| formula | system | functional | result |
|---|---|---|---|
| gaseous Te(NEtMe)2 | name: bis(ethylmethylamido)tellurium | ωB97M-V//ωB97X-D3(BJ) | Te 5p contribution to the orbital from which the electron is removed in vertical ionisation 90 %; r_rms of the orbital vacated on vertical ionisation 1.7 angstrom |
| gaseous TeCl(NHtBu) | name: (tert-butylamido)chlorotellurium | ωB97M-V//ωB97X-D3(BJ) | Te 5p contribution to the orbital from which the electron is removed in vertical ionisation 83 %; Cl 3p contribution to the orbital from which the electron is removed in vertical ionisation 12 %; r_rms of the orbital vacated on vertical ionisation 1.8 angstrom |